gaseous CBr2I2 (name: dibromodiiodomethane) was studied in ωB97X-D3(BJ), where its C(center)–Br(ligand) distance equals 1.921 Å, its C(center)–I(ligand) distance equals 2.120 Å, its bond angle ∠(Br–C–Br) equals 109 °, its Br-C-I bond angle equals 109 ° and its bond angle ∠(I–C–I) equals 110 °.